Calculated properties

At the DFT-r2SCAN level, a (11-20)-oriented BeZn4S5 surface [#160] (t_film = 5.6 Å) shows a CBM depth below vacuum of 3.49 eV.